Within SevenNet-l3i5 (machine-learned potential), Ni2AgSi [#123] is found to have an isotropic shear modulus μ (Hill approximation) of 42.69 GPa, a Young's modulus E in the Hill approximation of 112.1 GPa, an elastic stiffness coefficient c11 of 195.6 GPa, an elastic stiffness coefficient c12 of 115.7 GPa, an elastic stiffness coefficient c13 of 70.21 GPa and an elastic stiffness coefficient c33 of 94.78 GPa. Within rVV10, a free-standing 2D crystal of NbW2S5Te [#8] (layer count 2) is found to have a DOS near EF (about ±0.2 eV) of 0.398 states/eV per atom.